Computed values

RPBE ΔSCF on r2SCAN+rVV10 geometries predicts that a Si atom (in Cl4Si2; bonded to 2 Cl and Si, and to Ni of the surface) of reacted Si2Cl6 (split into Cl4Si2 (on Ni and Si) and 2 × Cl (on Si)) on bare NiSi (010) substrate (Pnma axes, b < a, c) (surface concentration Γ = 0.89 nm⁻²) (remark: its lab check passed, but had no case like this; the thin slab distorts; the surface is metastable, as it has a lower form; other products may be lower) has a core-level Si 2p3/2 binding energy (from the Fermi level, calibrated to one measured line) of 100.68 eV and a core-level Si 2p3/2 binding-energy shift (relative to the substrate's own line) of 1.00 eV.
HSE06 on r2SCAN geometries predicts that an O atom (bonded to 1 In, 1 Ga and 1 Zn at 1.80 to 2.11 Å) in a-InGaZnO (In:Ga:Zn = 1:3:2) (quenched sample no. 4, free of defects) (remark: such values missed their lab check; a learned potential made the glass) has a quadrupole coupling C_Q of ¹⁷O of 5.28 MHz.
one-shot HSE06 on r2SCAN+rVV10 orbitals and geometries gives an unsupported 6-cation-layer HfO2 (001) slab cleaved from the monoclinic P21/c phase (2 NH3 adsorbed on each surface per 26 Å² cell) (remark: not checked against measurements; sensitive to the arrangement of H; the k-mesh can miss a band edge) an electron affinity (from the bulk band edge, mean of both faces) of -0.47 eV.
HISS gives Ni on C's site in C (Fd-3m) (net spin 1 μB at charge +1 and 2 μB at charge 0) (remark: the spin is unsure; such values missed their lab check) an emission width at 0 K (electron capture at charge +1) of 0.22 eV and an emission width at 0 K (hole capture at charge 0) of 0.23 eV.
PBEsol predicts that the band of the bend of OH bonded to Si (one mode per cell) at the reacting site after the step O-H* + RuCp2 → O-Ru(C5H5)* + CpH on hydroxylated α-cristobalite SiO2(101) (single silanols, 4.9 OH/nm²) (A_cell = 1.6 nm²) (remark: such values missed their lab check in r2SCAN+rVV10; the product may have lower forms) has a harmonic wavenumber of 1051 cm-1.
r2SCAN-D4/SMD//B3LYP-D4 with no outer waters gives the reaction [Cu(H2O)6]²⁺ + C3H6NO2⁻ ⇌ [Cu(C3H6NO2)(H2O)4]⁺ + 2 H2O in aqueous solution (ligand, in any protonation state: β-alaninate) (remark: the same calculation in ωB97M-V/SMD missed its lab check; the method's mean absolute error on like measurements is 8.8 log units) a log10 of the binding constant at 25 °C of 20.7.
HSE06 on r2SCAN geometries predicts that an In atom (neighbours O at 2.07, 2.10, 2.11, 2.16 and 2.17 Å; nearest metal Zn at 3.01 Å; 4.92 Å from the defect) at an O vacancy (charge +1; the missing O was bonded to 2 In and 1 Ga; nearest metals Ga at 1.7 Å, In at 1.9 Å, In at 2.4 Å, Zn at 3.2 Å and Zn at 3.3 Å) in InGaZnO4 (amorphous, quench rate = 3 K/ps) (remark: not checked against measurements; a learned potential made the glass; this method's Ga and In couplings were 30 to 70% too small in two measured radicals; the isotropic part lacks core polarization; this form is never the stable one in HSE06) has an isotropic ¹¹⁵In hyperfine coupling of 38.5 MHz, a principal ¹¹⁵In hyperfine value (smallest in size) of 33.9 MHz, a principal ¹¹⁵In hyperfine value (middle in size) of 34.7 MHz and a principal ¹¹⁵In hyperfine value (largest in size) of 47.0 MHz.
r²SCAN gives polar orthorhombic Hf0.5Zr0.5O2 (space group 29) with cation-site Gd at 6.25% and compensating O vacancies on 1.56% of the O sublattice ((001) thin film under +1% biaxial strain, one quasirandom Hf15Zr15Gd2O63 supercell) (remark: not checked against measurements) a mean static permittivity (at fixed strain) of 25.0, a static permittivity normal to the film (at fixed strain) of 26.6, a mean optical permittivity of 4.80, a static permittivity along the long axis a (at fixed strain) of 21.2, a static permittivity along b (at fixed strain) of 27.2 and a static permittivity along the polar axis c (at fixed strain) of 26.6.
r2SCAN+rVV10 + transition-state theory with a kT/h prefactor predicts that a near-interface Si dangling-bond defect (two Ge neighbors, one Si neighbor) in HfO2/SiO2/strained Si0.75Ge0.25(001) (lattice-matched in plane to Si) (0.6 Å into the Si0.75Ge0.25 from interface 4, the lower (001) face of Si0.75Ge0.25 against SiO2, total charge 0, reaction: Si-H + HF → Si-F + H2) (remark: one path at one site in one model; the products have a lower arrangement; not checked against measurements) has a log10 of the zero-point-corrected reverse rate per second (at 125 °C) of -10.9 and a log10 of the zero-point-corrected reverse rate per second (at 400 °C) of -0.9.
HSE06 gives hydrogen interstitial (H_i) in a-In-Ga-Zn-O with In:Ga:Zn = 1:2:1 (171-atom cell, configuration 1, Fermi energy at the conduction band edge, ½H2 reference) (remark: a learned potential made the glass; not checked against measurements) a formation energy at the most stable site (charge +1) of -0.83 eV and a formation energy at the most stable site (charge -1, counting only the hydride at -1) of 0.44 eV.
HSE06 on r2SCAN+rVV10 geometries gives AlN with dual cation substitution by Mg (16.7%) and Ta (8.33%) in the layered-hexagonal (h-BN-type) phase, layers held planar (wz (0001) in-plane lattice, ε_∥ = -3%, 1 SQS, Al36Mg8Ta4N48) (remark: not checked against measurements) an energy relative to the wurtzite film of 561.3 meV per formula unit.
B3LYP-D4/C-PCM predicts that the first activated complex in the rupture of the Sc-O bond of the Sc2O3 model cluster Sc(OH)2(H2O)-OSc(OH)2(H2O) by the F⁻ anion in aqueous medium (3 further explicit waters, etchant at 1 mol/L, a path on which the metal first binds the new group; at this point: Sc-F forms) has a Sc-O distance (bond to the leaving group) of 2.090 Å, a magnitude of the imaginary frequency of 85 cm-1, a Sc-F distance (forming bond) of 2.983 Å and an angle between the forming bond and the bond to the leaving group of 90 degrees.